AlNiS2 (#24) by DFT (r2SCAN) -> hole effective density of states (Nv) at 300 K 1.4e+19 cm⁻³, energy offset ΔE to the next same-spin valence band 0.67 eV, energy spacing ΔE between the α- and β-spin valence-band tops 0.66 eV
CaZr2N3 (Immm) by DFT (r2SCAN) -> ρλ along the worst axis 30.7 ×10⁻¹⁶ Ω m²
Sn4Rh4La3 (#71) by DFT (r2SCAN) -> DOS(EF) 0.42 per eV per atom
EuLiP3O9 (#2) by DFT (r2SCAN) -> energy offset ΔE to the next same-spin valence band 0.00 eV
Ca2Mg2In2N (I41/amd) by DFT (r2SCAN) -> R at λ = 450 nm 54 %, R at λ = 550 nm 55 %, R at λ = 633 nm 58 %, R at λ = 650 nm 57 %
AgSbSeS (P4/mmm) by DFT (r2SCAN) -> wavelength at the reflectance minimum 620 nm, reflectance R(λ_dip) 59 %
C24H28N2 (P-1) by r2SCAN+rVV10 -> nearest-neighbour bond length d(C–H) 1.08 Å, closest C–C contact distance 1.37 Å, nearest-neighbour bond length d(C–N) 1.41 Å
Sn5Au3Sb (#10), 119Sn Mössbauer spectroscopy by DFT (r2SCAN) -> mean IS (vs. CaSnO3 or SnO2) 2.32 mm/s
Bi2GaIn8 (#12) by DFT (r2SCAN) -> interband contribution to ε2 at 3 eV 9.6, interband contribution to ε2 at 5 eV 2.1
BaAl2Ge2O8 (C2/c) by hybrid DFT (HSE06) -> theoretical Eg (direct) 5.93 eV, bandgap calculated with spin–orbit coupling (SOC) 5.93 eV
C9H13AgBr2N4S (#2) by r2SCAN+rVV10 -> ⟨V_Bader⟩(Ag) 22.0 Å³, ⟨V_Bader⟩(C) 9.6 Å³, ⟨V_Bader⟩(N) 11.0 Å³, ⟨V_Bader⟩(H) 6.1 Å³, ⟨V_Bader⟩(S) 29.0 Å³, ⟨V_Bader⟩(Br) 39.1 Å³
BiAg2Cs4Sb (#38) by r2SCAN+rVV10 -> ⟨V_Bader⟩(Cs) 41.3 Å³, ⟨V_Bader⟩(Ag) 34.2 Å³, ⟨V_Bader⟩(Bi) 51.3 Å³, ⟨V_Bader⟩(Sb) 48.6 Å³
Ti4Zr2C3As3 (#15) by DFT (r2SCAN) -> V/N 14 Å3/atom
In7Sn3 (C2/m) by DFT (r2SCAN) -> width of the hyperbolic frequency range 0.00 eV, mean ε2 over 800–2500 nm (interband only, no Drude term) 91
SrFe3P3O12 (#74) by r2SCAN+U -> ⟨V_Bader⟩(Sr) 18.1 Å³, ⟨V_Bader⟩(Fe) 8.9 Å³, ⟨V_Bader⟩(P) 2.8 Å³, ⟨V_Bader⟩(O) 14.5 Å³
Ta3ZrMg2N6 (#12) by DFT (r2SCAN) -> R at λ = 450 nm 46 %, R at λ = 550 nm 55 %, R at λ = 633 nm 56 %, R at λ = 650 nm 56 %
SrO (#221) by hybrid DFT (HSE06) -> theoretical Eg (direct) 4.39 eV, bandgap calculated with spin–orbit coupling (SOC) 4.33 eV [experiment: SrO (Fm-3m): band gap 5.8 eV; SrO (NaCl type, Fm-3m): smallest direct gap 5.79 eV (single crystal, 2 K, direct gap at X point)]
Ca5Ge3O (#140) by DFT (r2SCAN) -> DOS(EF) 0.10 per eV per atom
CoU (#199) by DFT (r2SCAN) -> uranium 6d density of states at the Fermi energy per eV per uranium atom 0.14, uranium 5f density of states at the Fermi energy per eV per uranium atom 1.17, cobalt 3d density of states at the Fermi energy per eV per cobalt atom 0.30
Ti2RhGa (F-43m) by DFT (r2SCAN) -> ⟨V_Bader⟩(Ti) 11.2 Å³, ⟨V_Bader⟩(Rh) 21.6 Å³, ⟨V_Bader⟩(Ga) 15.9 Å³
Ag6SbAsS6 (#146) by DFT (r2SCAN) -> conduction-band effective mass parallel to the ab plane 0.46 m_0, effective electron mass in the c direction 0.45 m_0
TiMnSr2O5 (#46) by hybrid DFT (HSE06) -> theoretical Eg (direct) 1.98 eV
InCoLa2 (#123) by DFT (r2SCAN) -> In 5s orbital occupancy per atom 1.2, EF-referenced center of mass of the occupied In 5s partial DOS -5.29 eV, In 5p orbital occupancy per atom 2.0, EF-referenced center of mass of the occupied In 5p partial DOS -1.47 eV
Zr4Sr4O11 (#6) by DFT (r2SCAN) -> mean Bader charge on strontium atoms 1.57 e, mean Bader charge on zirconium atoms 2.34 e, mean Bader charge on oxygen atoms -1.42 e